Calculated properties

amorphous Si2N2O with 1.7 NH2, 3.4 OH and 3.4 NH per nm², reaction NH2* + MeOH → OMe* + NH3 (surface group's replacement), 1.18 nm² surface cell by r2SCAN+rVV10 (remark: its edge-sharing tetrahedra may be unusually reactive; one patch of a glass that a learned potential made) → d(Si–O) of the new bond in the product 1.62 Å
α-cristobalite SiO2(101) with 4.9 single silanols per nm², reaction O-SiMe2Cl* + H2O → O-SiMe2(OH)* + HCl (co-reactant's ligand exchange; following O-H* + SiMe2Cl2 → O-SiMe2Cl* + HCl; the grafted Si is bonded to one O of the surface), 1.63 nm² cell by r2SCAN+rVV10 → d(Si–O) of the new bond in the product 1.65 Å, d(H–O) of the new bond in the product 0.98 Å
(10-10)-oriented β-Si3N4 covered by NH2 and NH species at respective areal densities of 4.5 and 4.5 per nm², etch step (*N)2Si(OH)2 + H2O(g) → (*N)Si(OH)3 + *NH (H2O breaking the Si-N back bond; once the site has reacted with 1 H2O), 1.32 nm² supercell by r2SCAN+rVV10 → d(Si–O) of the new bond in the product 1.62 Å, d(N–H) of the new bond in the product 1.02 Å
AlN(10-10) with adsorbed OH (one per top Al) and H (one per top N), reaction O-H* + Si2Cl6 → O-Si(SiCl3)Cl2* + HCl (first ligand exchange; SiCl3 = trichlorosilyl), surface cell area 0.93 nm² by r2SCAN+rVV10 → d(Si-O) of the new bond, product 1.58 Å